Computed values

Al on N's site in a stack of amorphous HfO2 between TiN(001) electrodes with 5.2 more O per nm², 0.7 Å from the electrode's outer plane at interface 1, at a site bonded to 1 Hf + 5 Ti, 8.6×10¹³ per cm² by LAK (remark: one site in one model; the defect moves or rebonds away from this site; includes another atom's leaving its site; includes a wider rearrangement of the stack; not checked against measurements) => formation energy at the electrode's Fermi level (against fcc Al and N2 molecules) 0.94 eV
H_i in a supercell of m-HfO₂(001) between Ti₃AlC(001) electrode slabs, 7.5×10¹³ defects/cm² in monoclinic HfO₂, 5.4 Å from the electrode's outermost atomic layer at interface 1 by r²SCAN (remark: one site in one model; only one void was searched; not checked against measurements) => defect formation energy for electrons exchanged with the electrode Fermi level, with respect to H₂ molecules -0.09 eV
La on Hf's site in a stack of amorphous HfO2 between Pt(111) electrodes, 2.6 Å from the electrode's outer plane at interface 1, at a site bonded to 6 O, 9.9×10¹³ per cm² by r²SCAN (remark: one site in one model; includes another atom's leaving its site; includes a wider rearrangement of the stack; not checked against measurements) => E_form at the electrode E_F vs. dhcp La and hcp Hf 1.34 eV
interstitial O in a stack of amorphous SiO2 between Ru(0001) electrodes with 1.1 more O per nm², 1.1 Å from the electrode's outer plane at interface 2, 10.5×10¹³ per cm² by GGA-PBEsol (remark: one site in one model; not checked against measurements) => defect formation energy for electrons exchanged with the electrode Fermi level, with respect to O₂ molecules -3.09 eV